First-principles data

At the r2SCAN, with HSE06's ε∞ level, MnGa2Se4 [I-4] shows a frequency of the highest optical mode at the Γ point (LO–TO splitting included) of 275 cm-1.

According to r2SCAN, with HSE06's ε∞, triclinic Gd2Si2O7 has a frequency of the highest optical mode at the Γ point (LO–TO splitting included) of 1080 cm-1.

According to r2SCAN, with HSE06's ε∞, CaMnO2 (calcium manganese oxide) [R-3m] has a frequency of the highest optical mode at the Γ point (LO–TO splitting included) of 575 cm-1.

At the r2SCAN+U, with HSE06's ε∞ level, CoMn2O4 (cobalt manganese oxide) [I4_1/amd] shows a frequency of the highest optical mode at the Γ point (LO–TO splitting included) of 722 cm-1.

At the r2SCAN, with PBEsol+U's ε∞ level, MgInCrS4 [Imma] shows a frequency of the highest optical mode at the Γ point (LO–TO splitting included) of 398 cm-1 and a maximum principal refractive index n_max of 2.76.

At the r2SCAN+U, with HSE06's ε∞ level, YCrB2O6 [R-3] shows a frequency of the highest optical mode at the Γ point (LO–TO splitting included) of 1390 cm-1 and a polar coupling factor 1/ε(∞) − 1/ε(0) of 0.1937.

At the r2SCAN+U, with HSE06's ε∞ level, Gd3CuO6 (gadolinium copper oxide) [P-1] shows a frequency of the highest optical mode at the Γ point (LO–TO splitting included) of 674 cm-1 and a birefringence Δn at zero frequency of 0.762.

According to r2SCAN, with HSE06's ε∞, Cu2MoO5 [C2/m] has a frequency of the highest optical mode at the Γ point (LO–TO splitting included) of 1002 cm-1.

At the r2SCAN, with HSE06's ε∞ level, RbO3 (rubidium oxide) [P2_1/c] shows a frequency of the highest optical mode at the Γ point (LO–TO splitting included) of 1087 cm-1.

According to r2SCAN+U, with HSE06's ε∞, V6O11 (vanadium oxide) [P-1] has a frequency of the highest optical mode at the Γ point (LO–TO splitting included) of 827 cm-1 and a birefringence Δn at zero frequency of 2.32.

According to r2SCAN+U, with HSE06's ε∞, MgMo2O4 (magnesium molybdenum oxide) [Fd-3m] has a frequency of the highest optical mode at the Γ point (LO–TO splitting included) of 653 cm-1.

At the r2SCAN+U, with HSE06's ε∞ level, MgVO2 [R-3m] shows a frequency of the highest optical mode at the Γ point (LO–TO splitting included) of 694 cm-1 and a maximum principal refractive index n_max of 2.08.

According to r2SCAN, with HSE06's ε∞, Sr4V4O11 (strontium vanadium oxide) [C2] has a frequency of the highest optical mode at the Γ point (LO–TO splitting included) of 920 cm-1 and a birefringence Δn at zero frequency of 0.677.

At the r2SCAN, with HSE06's ε∞ level, Ag2MnSiS4 [I-4] shows a frequency of the highest optical mode at the Γ point (LO–TO splitting included) of 527 cm-1.

At the r2SCAN+U, with HSE06's ε∞ level, Fe2V4O13 [P21/c] shows a frequency of the highest optical mode at the Γ point (LO–TO splitting included) of 1046 cm-1 and a maximum principal refractive index n_max of 2.06.

At the r2SCAN, with HSE06's ε∞ level, Gd3GaO6 (gadolinium gallium oxide) [Cmc2_1] shows a frequency of the highest optical mode at the Γ point (LO–TO splitting included) of 679 cm-1.